DFT results

r²SCAN+rVV10 run on intermetallic Ca2CoIr (R3m) finished: absolute local spin moment on Co including SOC = 1.56 μ_B, absolute local spin moment on Ir including SOC = 0.40 μ_B
r2SCAN meta-GGA run on CrSnO4 (chromium tin oxide) (P2_1/c) finished: absolute local spin moment on Cr including SOC = 1.78 μ_B, total spin moment (SOC included) = 2.00 μB per formula unit
r²SCAN+rVV10 run on PuSe2Br2 (P-1) finished: absolute local spin moment on Pu including SOC = 4.08 μ_B
r²SCAN+rVV10 run on PuS2I2 (C2/m) finished: absolute local spin moment on Pu including SOC = 3.97 μ_B
r²SCAN+rVV10 run on intermetallic Sr2FeIr (R3m) finished: absolute local spin moment on Fe including SOC = 2.82 μ_B
r²SCAN+U run on BaFeTeO6 (P312) finished: absolute local spin moment on Fe including SOC = 3.41 μ_B, total spin moment (SOC included) = 4.00 μB per formula unit
r2SCAN meta-GGA run on Ni2Fe3Sn(PO4)6 (R3) finished: absolute local spin moment on Ni including SOC = 1.70 μ_B, total spin moment (SOC included) = 17.99 μB per formula unit
r²SCAN+rVV10 run on FePtTe4 (iron platinum telluride) (P2/m) finished: absolute local spin moment on Fe including SOC = 2.19 μ_B
r²SCAN+rVV10 run on Hf2NbSe6 (C2/m) finished: absolute local spin moment on Nb including SOC = 0.31 μ_B
r2SCAN meta-GGA run on tetragonal trirutile CrTa2O6 finished: absolute local spin moment on Cr including SOC = 2.47 μ_B
r2SCAN meta-GGA run on U2Fe3IrP4 (uranium iron iridium phosphide) (P-4m2) finished: absolute local spin moment on U including SOC = 1.45 μ_B
r²SCAN+rVV10 run on Ba2RhIr (R3m) finished: absolute local spin moment on Rh including SOC = 0.52 μ_B, absolute local spin moment on Ir including SOC = 0.46 μ_B, total spin moment (SOC included) = 1.53 μB per formula unit